- NiAs-type titanium monosulphide, compare: structure: LDA against the same structure total energy in the local density approximation minus that of the lower structure in the attempt's report 45 meV/atom